1. gaseous P(OMe)3, name: trimethoxyphosphine: G0W0@ωB97X-D3(BJ)//ωB97X-D3(BJ) (remark: not checked against measurements) IE of occupied level 15, numbered from the top with degenerate levels merged 22.6 eV, IE of occupied level 16, numbered from the top with degenerate levels merged 23.4 eV, IE of occupied level 17, numbered from the top with degenerate levels merged 31.3 eV, IE of occupied level 18, numbered from the top with degenerate levels merged 32.7 eV